DFT results

When a 2D sheet of Sb3 Sc1 Se4 Te2 (+1% in-plane uniaxial strain perpendicular to the shortest lattice vector) is calculated with LAK (remark: doubtful), the electron affinity χ is 4.6 eV.